Within HSE06 on r2SCAN geometries, a Zn atom (neighbours O at 1.83, 1.86 and 2.00 Å; nearest metal Ga at 3.02 Å; 4.0 Å from the defect) at an O vacancy (charge +1; the missing O was bonded to 1 Ga and 2 Zn; nearest metals Ga at 1.6 Å, Zn at 2.0 Å, Zn at 2.4 Å, Ga at 2.7 Å and Ga at 2.7 Å) in amorphous phase of InGaZnO4 (270 K/ps quench) (remark: a learned potential made the glass; this form is never the stable one in HSE06) is found to have a site-projected s spin magnetisation (PAW sphere) of 0.005 electrons, an on-site p spin magnetisation within the PAW radius of 0.002 electrons and an on-site d spin population (PAW sphere) of 0.000 electrons.